Calculated properties

Crystal & Symmetry & Method & ΔE relative to the I4mm configuration [meV per atom] \\
\hline
Rb$_2$I$_3$BrF$_2$ & Pmm2 & r2SCAN & -6.225 \\